First-principles data

When CaFe3O4 (Pm-3m, cubic) is calculated with rSCAN (remark: doubtful: it includes the strain energy of another functional's geometry), the enthalpy of mixing ΔH_mix from the Fm-3m end members CaO and FeO is 116.1 meV atom⁻¹.